When orthorhombic Sc2ZrCo [Pnma, no. 62] is calculated with r2SCAN, the magnetization M is 0.00 μB/atom.
When tetragonal CuGa3P2Se2 [P-4m2, no. 115] is calculated with r2SCAN (remark: the crystal is unstable), the ΔE for loss of solid elemental Se is 0.85 eV per Se atom.
When cubic TlZnF3 [Pm-3m, no. 221] is calculated with r2SCAN, the average volume per atom is 14.0 Å^3/atom.
When Hg2Cd3SeS4 [Imm2] is calculated with r2SCAN, the shear modulus of elasticity is 16 GPa and the Young's modulus E is 43 GPa.
We ran r2SCAN on Ti2CN [P4/mmm] and found that its magnetization M is 0.00 μB/atom.
When hexagonal Ti2Mn3Ge [P6_3/mmc, no. 194] is calculated with r2SCAN, the formation energy from the elements is -0.29 eV per atom.
We ran derived from the RPA on the volume (on r2SCAN's orbitals) on LaAlSi2 [P-3m1] and found that its mass density ρ within the random phase approximation (RPA) is 4.276 g/cm3.
When cubic IrSn2(331) [Fm-3m, no. 225] is calculated with r2SCAN, the surface energy γ is 0.97 J m-2.
When tetragonal Ba3Sc2O5Te [P4/mmm, no. 123] is calculated with r2SCAN, the crystal density is 5.62 g/cm3, the energy above the lowest-energy combination of other phases is -6 meV/atom and the cohesive energy per atom is 6.00 eV per atom.
When cubic Na3PSe4 [I-43m, no. 217] is calculated with r2SCAN+rVV10, the shear modulus of elasticity is 7 GPa and the Young's modulus E is 20 GPa.
When NaGaS2 [I-42d] is calculated with r2SCAN, the B_0 is 38 GPa.
When RbScTe2 [R-3m] is calculated with r2SCAN+rVV10, the calculated minimum direct band gap is 1.64 eV.